Computed values

We ran r2SCAN meta-GGA on a disordered solid solution of Ti₅Se₃Te (space group I4/m) and found that its average volume per atom is 19.5 A^3/atom.